DFT results

PBEsol on HSE06 geometries predicts that a nitrogen atom occupying an oxygen lattice site next to a magnesium atom occupying a silicon lattice site in alpha-quartz silicon dioxide (charge +2, spin 1/2, about C1 symmetry, nucleus: Si with 4 O at 1.60 to 1.69 Å, 2.65 Å from the atom with the most spin) (remark: the isotropic part lacks core polarization) has an isotropic hyperfine constant a(²⁹Si) of -93.4 MHz and a ²⁹Si anisotropic HFCC A_aniso (A∥ = A_iso + 2A_aniso) of -6.69 MHz.
CCSD(T)//ωB97X-D3(BJ) predicts that the ligand redistribution MoOCl3(g) + AlH(CH3)2(g) → MoH(O)Cl2(g) + Al(CH3)2Cl(g) (remark: not checked against measurements) has a ΔH_rxn at 298 K of -88.8 kJ mol⁻¹.
r²SCAN gives a Zn atom (bonded to 4 O; 3.53 Å from the defect) at interstitial H (charge -1; as H on metal; nearest metals Ga at 1.6 Å, Ga at 2.0 Å, In at 2.6 Å, Zn at 3.5 Å and Zn at 3.5 Å) in amorphous phase of InGaZnO4 (270 K/ps quench) (remark: such values missed their lab check; a learned potential made the glass; usually not the lowest form at this charge) a ⁶⁷Zn quadrupolar coupling constant C_Q of -20.9 MHz and an electric field gradient asymmetry parameter of 0.57.
harmonic transition-state theory on RPBE//rev-vdW-DF2 gives the reaction cyclo[CH2CH2CH2CHCHCH]* → chd* + H* on Si-terminated C54-TiSi2(111) (chd: 1,3-cyclohexadiene) a log10(k_f/s⁻¹) at 200 °C of 4.4, a log10(k_f/s⁻¹) at 300 °C of 6.0, a log10(k_f/s⁻¹) at 400 °C of 7.1 and a log10 of the reverse rate constant in s⁻¹ at 300 °C, per site at unit coverages of 11.2.
HSE06 on r2SCAN+rVV10 geometries predicts that antipolar orthorhombic (Pbca) Hf0.5Zr0.5O2 with Yb on 18.8% of the cation sites and compensating vacancies on 4.69% of the O sites (stress-free, one quasi-random Hf13Zr13Yb6O61 cell) (remark: not checked against measurements; the polar phase is strongly distorted; a more distorted form of the stress-free antipolar phase is lower) has an E − E_Pca2_1 of -0.8 meV per formula unit.
HISS gives a nitrogen interstitial defect next to a hydrogen interstitial defect in m-hafnium dioxide (net magnetization 0 μB (q = +2), 1 μB (q = +1), metastable geometry for q = +2) (remark: one charge is never the lowest (negative U); one vibration describes it poorly; the host also self-traps holes; from an extrapolated curve; such barriers missed their lab check, and real ones can be far lower) a Marcus hole-capture barrier, q = +1 of 0.15 eV.
rev-vdW-DF2//r2SCAN+rVV10 predicts that the reaction [C4H10O3Si]H* + MoCl5 → [C4H10O3Si]MoCl4* + HCl at a full inhibitor layer of butyltrihydroxysilane (bound by Si(nBu)(OH)3 + OH* → SiC4H11O3* + H2O; 3.6 per nm²), less one molecule per cell, on amorphous Al2O3 with 7.2 OH per nm² (1.11 nm² cell) (remark: not checked against measurements; one patch of a glass that a learned potential made; the reference layer relaxed to a lower form; the slab has a lower form) has a transition-state energy referenced to the reactants at infinite separation of -0.19 eV, an activation barrier relative to the adsorbed state of 0.86 eV and an overall reaction energy, separated reactants to separated products of -0.60 eV.
PBEsol with spin–orbit coupling + Landauer transport predicts that Al at the Σ5 (310)[001] symmetric tilt grain boundary in fcc Ir (substituting for Ir, 1.07 solute atoms per nm²) (remark: the same calculation in r2SCAN missed its lab check on pure metals' clean boundaries; may not be converged) has a solute contribution to the specific grain boundary resistance of 0.029 fΩ m², a RA of 0.855 fΩ m², a 1 − T̄ (T̄ = mean electron transmission probability) of 62.5 % and a G/A (Landauer) of 0.7316 ×10¹⁵ S/m².
r2SCAN+rVV10 predicts that the reaction Ru(EtCp)2 → C14H17Ru* + H* (by C-H scission; Ru(EtCp)2 = bis(ethylcyclopentadienyl)ruthenium) at a full inhibitor layer of butanoic acid (bound by nPrCOOH → C4H7O2* + ½ H2; 6.3 per nm²), less one molecule per cell, on Ru(0001) (clean surface) (in-plane cell area 1.57 nm²) (remark: not checked against measurements; an unconfirmed saddle; the inhibitors move aside, over an unknown barrier) has a transition-state energy referenced to the reactants at infinite separation of 1.62 eV, an activation barrier relative to the adsorbed state of 2.14 eV and a shift of the transition-state energy by the inhibitor, inhibited less uninhibited surface, each at its best site of 3.91 eV.
LDA gives ZrO2, polar orthorhombic phase (Pca21) (ε_xx = ε_yy = 0% referred to the polar phase's (111) plane, this phase's own lowest-energy orientation) (remark: not checked against measurements) a film energy relative to the polar orthorhombic phase (Pca2_1) film of 0.0 meV per formula unit.
r²SCAN gives an O atom (bonded to 4 In; 2.40 Å from the defect) at interstitial H (charge +1; as a hydroxyl; nearest metals In at 2.6 Å, In at 2.6 Å, Ga at 2.8 Å, In at 2.8 Å and In at 3.2 Å) in amorphous ternary oxide containing indium and gallium in a mole ratio of 3 to 1 (remark: not checked against measurements; a learned potential made the glass; includes a lasting rearrangement of the glass; without the cell's charged background, about 0.2 eV higher per unit of positive charge; with the core hole its sign may differ) a ΔE_B(O 1s, initial state) with respect to the pristine-film O average of 0.20 eV and an O 1s binding energy shift in the initial-state approximation, relative to the same atom without the defect of -0.16 eV.
CCSD(T)//ωB97X-D3(BJ) predicts that the gas-phase dissociative ionization e⁻ + CoH(CO)3 → Co(CO)3 + H⁺ + 2 e⁻ (remark: not checked against measurements; some of this molecule's thresholds have a large triples correction; spin-contaminated) has a 0 K thermochemical limit for the reaction of 16.27 eV.
TASK gives a stack of HfO2 on Ga-terminated GaAs(001) (interface 1, the upper cation-terminated (001) face of GaAs against HfO2) (remark: one small model of the interface; the same calculation in HSE06 missed its lab check) a valence band offset, E_VBM(GaAs) − E_VBM(a-HfO2) of 1.73 eV and a ΔE_C = E_C(a-HfO2) − E_C(GaAs) of 2.02 eV.
GGA-PBEsol predicts that boron-doped wurtzite Al0.75Sc0.25N (4.17% of cation sites) (σ = 0, Al34Sc12B2N48 SQS (one configuration), homogeneous P reversal, wurtzite → h-BN-like → inverted wurtzite) (remark: the same calculation in r2SCAN+rVV10 missed its lab check; real films switch at far lower fields) has a forward-switching intrinsic E_c, from the steepest gradient of the energy–polarization path of 13.6 MV/cm and an E_c (intrinsic, max. path slope, backward) of 13.3 MV/cm.
GGA-PBEsol predicts that a supported cluster of 3 molybdenum atoms on bare β-Mo2N(001) (lowest total energy among the structures sampled, no cluster-surface reaction) (remark: the same calculation in r2SCAN+rVV10 missed its lab check; rests on an intact structure that is metastable against reacting with the surface) has an E_b/n relative to isolated adatoms (positive = attractive) of 0.57 eV, an energy required to detach a single atom from the cluster onto the bare surface as an isolated adatom of 1.11 eV, an E/atom above the bulk metal of 1.69 eV and a per-atom atomisation energy of the adsorbed cluster into gas-phase atoms, leaving the clean slab of 5.43 eV.
r2SCAN+rVV10 gives B dopant on the Hf site at the 180° (010) domain wall in orthorhombic Pca2_1 Hf0.5Zr0.5O2 (wall: locally Pbca with tetragonal pattern reversed and polar layers in register, cation order: alternating planes along c, charge: -1, defect position: (0, 0, 0) in nonpolar parent cell, wall area per defect: 53 Å²) a shortest B bond length at the most stable site at the domain wall of 1.38 Å, a B Bader charge at the energetically favoured wall site of 2.42 e, a shortest boron bond in the energetically preferred domain of 1.46 Å and a Bader charge on B in the energetically favoured domain of 2.43 e.